BiKO2 (space group I4/mcm) by hybrid DFT (HSE06) → calculated bandgap energy 2.25 eV
SiAsO3F (space group Pnma) by r²SCAN+rVV10 → formation enthalpy -2.38 eV atom⁻¹
Pb2Pd3S2 (space group Pmmn) by DFT (r2SCAN) → formation enthalpy -0.49 eV atom⁻¹
TiCoAs2O6 (space group P4_2/n) by r²SCAN+U → calculated minimum direct energy gap 2.81 eV